Calculated properties

DFT (r2SCAN) predicts that the (1 0 1) face of Co₂Ni₃Cu (P4/mmm) (outermost layer CoNi, subsurface NiCu) has a vacuum work function of 4.45 eV.
DFT (r2SCAN) gives the (0001) face of Ti₂Se₃ (R3̄) (outermost layer a half-occupied layer of Ti, subsurface 3 Se) an atom-projected moment m of the Ti atoms closest to the surface of 0.13 Bohr magnetons.
CCSD(T) embedded in RPA+ predicts that N migration by the interstitial mechanism in BeO (wurtzite, charge -3) (remark: this method missed its lab check) has a 3D migration barrier of 3.03 eV.
PBE0 gives the (Ca_{Hf} + In_{Hf}) complex in monoclinic hafnium oxide (P2₁/c) (remark: the host may rearrange around Ca_Hf–In_Hf(-1)) an ε(3−/1−) − Ev of 2.06 eV.